Computed values

| compound | symmetry | method | result |
|---|---|---|---|
| InHfSbS$_{5}$ | No. 11 | r2SCAN+rVV10 | density 5.05 g/cm3; cohesive energy of the solid 4.44 eV atom⁻¹ |
| ScNbMo2 | Fm-3m | r²SCAN | density 7.94 g/cm3; cohesive energy of the solid 5.26 eV atom⁻¹; DOS(E$_{F}$) 1.45 per eV per atom |
| YZr$_{2}$NbO$_{8}$ | No. 121 | r²SCAN | density 5.77 g/cm3; ΔE vs. competing phases 36 meV/atom; cohesive energy of the solid 7.29 eV atom⁻¹ |
| MnFeHfN$_{3}$ | No. 6 | r²SCAN | density 7.82 g/cm3; ΔE vs. competing phases 51 meV/atom; cohesive energy of the solid 5.68 eV atom⁻¹; DOS(E$_{F}$) 0.15 per eV per atom |
| BaCa2O3 | C2/m | r²SCAN | density 4.59 g/cm3; ΔE vs. competing phases 33 meV/atom; cohesive energy of the solid 5.49 eV atom⁻¹ |
| In$_{5}$Ge$_{3}$ | No. 115 | r²SCAN | density 6.51 g/cm3; cohesive energy of the solid 2.93 eV atom⁻¹; DOS(E$_{F}$) 0.32 per eV per atom |
| CaCd$_{7}$Al$_{4}$As$_{4}$S$_{8}$ | No. 160 | r2SCAN+rVV10 | density 4.51 g/cm3; ΔE vs. competing phases 28 meV/atom; cohesive energy of the solid 3.49 eV atom⁻¹ |
| NiZrSnO$_{6}$ | No. 102 | r2SCAN+U+rVV10 | density 6.06 g/cm3; ΔE vs. competing phases 203 meV/atom |